crystal  symmetry  case  theory  remark  result
rhombohedral Ti-Nb-Ru-Al compound TiNbRu4Al2  #166  neutral vacant Ru site (next to 4 Al, 3 Nb and 1 Ti), pure-element reservoirs, 32-atom supercell  PET-OMat-S (machine-learned potential)  -  defect formation energy 2.29 eV
hexagonal TaNbN2 (tantalum niobium nitride)  #187  Hf substitutional on Ta, 1 out of 8  GGA-PBE  doubtful  density of states within about 0.4 eV of the Fermi level 0.176 states/eV per atom
trigonal ScGaAlN3 (scandium gallium aluminum nitride)  #156  neutral vacant Ga site, pure-element reservoirs, 24-atom supercell  r2SCAN+rVV10  doubtful: it includes the strain energy of another functional's geometry  defect formation energy 6.29 eV
orthorhombic Au4In7Sb (gold indium antimonide)  #38  neutral antisite Au on the In sublattice (site 3 of 5), pure-element reservoirs, 24-atom supercell  GGA-PBEsol  -  defect formation energy 0.37 eV
perovskite YTiO3  #62  -  RPBE  doubtful: it includes the strain energy of another functional's geometry  energy of formation -3.03 eV/atom
orthorhombic W2MoO9 (tungsten molybdenum oxide)  #65  -  PET-MAD-S 1.6 (machine-learned potential)  -  volume 14.9 Å³/atom
V2CN  P4/mmm  (110) surface, 8.3 Å film  GGA-PBE  -  work function 3.98 eV
VMoN2  P-3m1  -  r²SCAN  -  density of states within about 0.4 eV of the Fermi level 0.455 states/eV per atom